{"formula": "monoclinic Li₃MgPd₄Zn₄", "sg": "Cm, #8", "xc": "SevenNet-l3i5 (machine-learned potential)", "lowest zone-center optical phonon frequency (negative if imaginary) [cm^-1]": 63.29}
{"formula": "Al6BP7", "sg": "R3m", "xc": "optB88-vdW", "calculated direct band gap [eV]": 1.145}
{"formula": "monoclinic XeC₂O₄F₂", "sg": "C2/m, #12", "case": "at 6 GPa", "xc": "HSE06+D3(BJ)", "average electron effective mass [m_e]": 1.67}
{"formula": "α-NiS", "sg": "P6₃/mmc, #194", "xc": "rSCAN", "remark": "doubtful", "average Fermi velocity [10⁵ m/s]": 3.642}
{"formula": "tetragonal CuCd₂AlTe₄", "sg": "I-42m, #121", "xc": "DFT-r2SCAN", "Debye temperature (elastic) [K]": 196.0}
{"formula": "MnFe2Pt9", "sg": "P4/mmm", "xc": "DFT-PBEsol", "remark": "not the ground state", "net magnetization [μB per atom]": 1.07}
{"formula": "trigonal LaScH₂ClI₃", "sg": "P3m1, #156", "xc": "r2SCAN+D3(BJ)", "calculated band gap [eV]": 2.05}
{"formula": "monoclinic ScAsS₂", "sg": "C2/c, #15", "xc": "AM05", "remark": "doubtful: it includes the strain energy of another functional's geometry", "enthalpy of formation [eV atom⁻¹]": -0.92}
{"formula": "cubic NbMoRuCo", "sg": "F-43m, #216", "xc": "WC", "net magnetization [μB per atom]": 0.28}
{"formula": "tetragonal Cd₃WN₄", "sg": "I-42m, #121", "xc": "DFT-PBEsol", "remark": "without LO-TO splitting", "maximum zone-center phonon frequency (no LO-TO splitting) [cm^-1]": 870}
{"formula": "trigonal ordered HfSe₁.₈Te₀.₂", "sg": "P3m1, #156", "case": "+1% biaxial strain in the (0001) plane", "xc": "TM", "density of states N(E) averaged over approximately EF ± 0.4 eV [states/eV per atom]": 0.175}
{"formula": "orthorhombic CoAu₂CuGe₂", "sg": "Immm, #71", "xc": "SOGGA", "remark": "doubtful: it includes the strain energy of another functional's geometry", "enthalpy of formation [eV atom⁻¹]": -0.01}